Relaxed structures from a DFT study of Ni on In's site in InAl7N8 (Cm)

They can include metastable forms and reference structures, such as a clean host or a free molecule. Learned potentials proposed many of the starting structures, and made any amorphous part.

A periodic cell (Al28In3N32Ni, charge -2, atomic moments summing to 1 μB), relaxed in r2SCAN with forces of up to 0.47 eV/Å left:
64
Lattice="-5.0701 6.3149 5.4776 5.0701 6.3149 -5.4776 -5.1002 6.3149 -5.4806" pbc="T T T"
Al -0.035 11.066 -8.235
N -0.731 9.49 -7.428
Al -2.619 9.478 -7.302
Al -2.514 12.633 -7.307
N -0.598 12.632 -7.268
Al -2.612 15.784 -7.317
Ni -4.975 18.725 -5.569
N -2.978 6.315 -5.471
N 1.872 6.314 -5.454
N -3.16 9.484 -5.451
In -0.004 9.482 -5.462
N 2.112 9.461 -5.474
In -5.088 12.64 -5.482
N -2.97 12.631 -5.468
N -3.146 15.772 -5.459
Al -5.105 15.898 -5.458
Al -0.087 6.317 -5.443
Al -5.124 9.396 -5.441
Al -0.031 12.629 -5.414
Al 2.611 7.857 -4.555
N -0.698 7.793 -4.462
N -5.718 7.92 -4.527
Al -2.606 7.864 -4.539
N -5.741 10.927 -4.487
Al -2.535 11.054 -4.505
Al -2.54 14.211 -4.515
N -5.742 14.354 -4.487
N -5.748 17.303 -4.459
N -0.653 11.166 -4.416
Al -5.111 7.871 -2.802
N -3.186 4.72 -2.709
Al -0.023 4.752 -2.73
N 1.895 4.759 -2.713
N -3.191 7.91 -2.707
Al -0.02 7.885 -2.734
N 1.902 7.873 -2.726
Al -5.111 11.031 -2.731
N -3.195 11.04 -2.707
Al -5.116 14.241 -2.73
N -3.202 14.236 -2.715
Al -0.013 11.121 -2.598
N -0.716 6.319 -1.961
N -5.795 9.454 -1.979
N -0.745 12.671 -1.924
Al -2.503 3.161 -1.828
N -0.585 3.175 -1.819
Al -2.608 6.317 -1.833
Al -2.505 9.473 -1.829
N -0.593 9.457 -1.82
Al -7.64 12.621 -1.795
N -5.688 12.634 -1.839
Al -2.582 12.644 -1.802
N -3.14 6.32 0.031
In -5.08 9.476 -0.015
N -2.965 9.487 0.007
Al -7.673 11.08 0.927
Al -2.493 11.084 0.939
Al -2.523 4.722 0.953
N -5.728 7.792 1.029
Al -2.522 7.915 0.958
N -5.764 11.152 1.017
N -3.156 4.748 2.751
Al -5.104 7.865 2.806
N -3.175 7.885 2.763

A periodic cell (Al28In3N32Ni, charge +3), relaxed in DD-RSH-CAM:
64
Lattice="-5.0701 6.3149 5.4776 5.0701 6.3149 -5.4776 -5.1002 6.3149 -5.4806" pbc="T T T"
Al 0.007 11.08 -8.189
N -0.719 9.518 -7.461
Al -2.606 9.507 -7.328
Al -2.518 12.642 -7.306
N -0.584 12.638 -7.291
Al -2.604 15.772 -7.323
N -3.099 6.327 -5.454
Al -0.04 6.324 -5.47
N 1.9 6.324 -5.457
Al -5.071 9.496 -5.501
N -3.146 9.501 -5.466
In -0.01 9.48 -5.507
N 2.097 9.468 -5.46
N -2.994 12.637 -5.48
Al -5.072 15.784 -5.499
N -3.147 15.778 -5.462
N -0.715 7.795 -4.491
N -5.704 7.937 -4.52
Al 2.502 7.879 -4.535
Al -2.6 7.95 -4.499
N -5.742 10.911 -4.473
Al -2.587 11.084 -4.514
Al -2.585 14.192 -4.517
N -5.743 14.368 -4.474
N -5.705 17.344 -4.521
N -0.675 11.236 -4.414
N -3.177 4.726 -2.703
Al -0.017 4.775 -2.737
N 1.906 4.775 -2.736
Al -5.065 7.883 -2.709
N -3.179 7.922 -2.702
Al -0.019 7.875 -2.736
N 1.904 7.879 -2.738
Al -5.105 11.03 -2.727
Al 0.039 11.031 -2.684
N -3.183 11.052 -2.701
Al -5.104 14.25 -2.729
N -3.183 14.23 -2.703
N -0.696 6.324 -1.967
N -5.788 9.447 -1.982
Al -7.614 12.637 -1.872
N -0.695 12.64 -1.906
Al -2.499 3.166 -1.82
N -0.575 3.177 -1.829
Al -2.571 6.324 -1.834
Al -2.499 9.483 -1.824
N -0.575 9.474 -1.828
N -5.7 12.641 -1.816
Al -2.671 12.642 -1.812
Al -5.029 6.326 -0.017
N -3.118 6.326 0.024
In -0.001 6.325 -0.007
In -5.081 9.482 -0.027
N -2.972 9.498 0.013
Ni -0.036 12.641 -0.017
Al -2.519 4.733 0.949
Al -2.568 11.085 0.943
Al -2.521 7.92 0.95
Al -7.67 11.016 0.976
N -5.785 11.17 0.987
N -5.745 7.727 1.064
N -3.154 4.749 2.763
Al -5.031 7.934 2.792
N -3.154 7.897 2.764

A periodic cell (Al28In3N32Ni, charge -3), relaxed in DD-RSH-CAM:
64
Lattice="-5.0701 6.3149 5.4776 5.0701 6.3149 -5.4776 -5.1002 6.3149 -5.4806" pbc="T T T"
Al -0.051 11.078 -8.247
N -0.729 9.509 -7.426
Al -2.613 9.485 -7.308
Al -2.509 12.638 -7.283
Al -2.613 15.792 -7.308
N -0.595 12.639 -7.247
Al -5.095 9.334 -5.473
In -0.005 9.504 -5.459
N 2.103 9.456 -5.478
In -5.085 12.638 -5.472
Al -5.096 15.943 -5.473
N -2.886 6.324 -5.379
Al -0.134 6.324 -5.436
N 1.822 6.324 -5.439
N -3.125 9.499 -5.441
N -2.97 12.639 -5.446
Al -0.026 12.639 -5.379
N -3.125 15.778 -5.441
N -0.673 7.821 -4.452
N -5.74 7.909 -4.486
Al -2.572 7.89 -4.516
Al 2.587 7.856 -4.548
N -5.727 10.905 -4.513
Al -2.521 11.067 -4.483
Al -2.521 14.211 -4.483
N -5.727 14.372 -4.513
N -5.74 17.368 -4.486
N -0.638 11.171 -4.401
Al -5.121 7.884 -2.769
N -3.199 4.727 -2.695
Al -0.02 4.757 -2.724
N 1.901 4.776 -2.705
N -3.199 7.921 -2.696
Al -0.02 7.89 -2.723
N 1.901 7.871 -2.705
Al -5.158 11.024 -2.741
N -3.255 11.022 -2.715
Al -5.158 14.253 -2.741
N -3.255 14.255 -2.715
Al -0.001 11.143 -2.54
N -0.711 6.324 -1.953
N -0.928 12.639 -1.99
N -5.799 9.453 -1.949
Al -2.517 3.16 -1.827
N -0.613 3.201 -1.825
Al -2.608 6.324 -1.834
N -0.613 9.446 -1.825
Al -2.517 9.487 -1.827
Al -7.735 12.638 -1.754
N -5.711 12.639 -1.838
Al -2.704 12.638 -1.806
N -3.127 6.323 0.024
In -5.075 9.458 0.019
N -2.967 9.506 0
Al -2.502 4.713 0.938
Al -2.502 7.934 0.938
Al -2.484 11.107 0.929
Al -7.642 11.072 0.962
N -5.743 11.142 1.026
N -5.708 7.791 1.077
N -3.121 4.728 2.716
N -3.121 7.919 2.716
Al -5.072 7.82 2.938
Ni -4.907 6.324 5.216
